Computed values

Calculations on Ti3VSi8 (C222) (+1% biaxial strain in the (001) plane) with CHGNet 0.3.0 (machine-learned potential) yield a volume of 14 Å³ per atom.
Calculations on InCu3O2 (R-3m) (+3.6% biaxial strain in the (0001) plane) with PBEsol (remark: without LO-TO splitting) yield a highest zone-center phonon frequency of 636 cm⁻¹.
With RPBE, we obtain for VNbCN (P3m1) a calculated band gap of 0.0 eV.
With PBEsol, we obtain for LiSrP (P-62m) (cell parameters taken from LiBaP) (remark: without LO-TO splitting) a highest zone-center phonon frequency of 287 cm⁻¹.